ZrTaSi₄ (C2/m)
functional: r2SCAN meta-GGA
mean Ta-site bond distance (CN = 10): 2.741 Å

Ti₃TaSi₈ (Cm)
functional: DFT (PBE)
mean Ta-site bond distance (CN = 10): 2.700 Å

TaW₂MoSi₈ (P2/m)
functional: r2SCAN meta-GGA
mean Ta-site bond distance (CN = 10): 2.636 Å